DFT results

DFT (r2SCAN) run on honeycomb Na2IrO3 finished: volume = 11.3 Å³/atom
r2SCAN+rVV10 run on HfZrSi2 (Amm2) finished: net magnetic moment = 0.00 μB/atom
r2SCAN+rVV10 run on TeO2 (P-421m, #113) finished: net magnetic moment = 0.00 μB/atom
r2SCAN+rVV10 run on Bi2S2AtI (Pmm2) finished: hole mass in the heaviest direction = 2.11 mₑ, holes' distance to the next band at their edge = 0.45 eV, electrons' least distance to the next band, among the states near their edge = 0.01 eV, holes' least distance to the next band, among the states near their edge = 0.13 eV, mean electron mass within the layers = 0.17 mₑ
DFT (r2SCAN) run on CsHgNbTe4 (I-4, #82) finished: calculated band gap = 1.36 eV
r2SCAN+rVV10 run on YPt2 (Fd-3m, #227) finished: net magnetic moment = 0.00 μB/atom
r2SCAN+D4 run on GaAlCl4 (Pnna) finished: density = 2.48 g/cm³, energy above competing phases = 18 meV/atom
r2SCAN+rVV10 run on GaBr (P-3m1, #164) finished: formation energy = -0.45 eV/atom